First-principles data

Crystal & Symmetry & System & Functional & Remark & Core-level O 1s binding-energy shift (relative to the mean over O's sites in the perfect crystal) [eV] \\
\hline
InGaZnO$_4$ & P2/m, monoclinic & oxygen–tungsten defect pair ($\mathrm{O_{i}}$–$\mathrm{W_{In}}$), Ga and Zn ordered in rows, charge +3, on the In site with 6 O at 2.17 to 2.23 Å and the O site with 1 Ga at 1.94 Å and 3 In at 2.21 to 2.23 Å, atom: O with 1 O at 1.44 Å and 1 W at 2.01 Å, part of the defect & PBEsol ΔSCF on r²SCAN geometries & such values missed their lab check & 2.76 \\